With DFT-PBEsol, we obtain for ordered PtCd<sub>0.5</sub>Zn<sub>0.5</sub> (space group P4/mmm) (r2SCAN structure) a mean Fermi velocity of 11.5 ×10⁵ m/s.

Calculations on ZrBe<sub>5</sub> intermetallic (space group P6/mmm) (r2SCAN structure) with DFT (r2SCAN) yield a mean Fermi velocity of 5.11 ×10⁵ m/s.

Calculations on Zr<sub>3</sub>Cu<sub>4</sub>Si<sub>6</sub> (zirconium copper silicide) (space group I4/mmm) (r2SCAN structure) with LAK yield a mean Fermi velocity of 6.28 ×10⁵ m/s.

With LAK, we obtain for LaNiSi (lanthanum nickel silicide) (space group I4<sub>1</sub>md) (r2SCAN structure) a mean Fermi velocity of 3.20 ×10⁵ m/s.

With DFT (r2SCAN), we obtain for Ti<sub>3</sub>AuH<sub>3</sub> (titanium gold hydride) (space group Pm-3n) (r2SCAN structure) a mean Fermi velocity of 3.80 ×10⁵ m/s.

Calculations on NbSe<sub>3</sub> (niobium selenide) (space group P2<sub>1</sub>/m) (r2SCAN structure, axes b < a < c) with hybrid DFT (HSE06) (remark: without dispersion, so weakly bound layers or chains may lie too far apart) yield a mean Fermi velocity of 5.04 ×10⁵ m/s.

Calculations on γ-CuTi-type AgZr (r2SCAN structure) with LAK yield a mean Fermi velocity of 5.46 ×10⁵ m/s.

Calculations on CaPtSi (calcium platinum silicide) (space group Pnma) (r2SCAN structure, axes b < a < c) with LAK yield a mean Fermi velocity of 5.88 ×10⁵ m/s.

With DFT-PBEsol, we obtain for L12 Pt<sub>3</sub>Y (space group Pm-3m) (r2SCAN structure) a mean Fermi velocity of 5.17 ×10⁵ m/s.

With DFT (r2SCAN), we obtain for Li<sub>2</sub>Ga intermetallic (space group Cmcm) (r2SCAN structure, axes c < a < b) a mean Fermi velocity of 9.48 ×10⁵ m/s.

With r²SCAN with spin–orbit coupling, we obtain for NaHg<sub>2</sub> intermetallic (space group P6/mmm) (r2SCAN structure) (remark: the lattice has imaginary phonons at 295 K in one or more functionals) a mean Fermi velocity of 10.7 ×10⁵ m/s.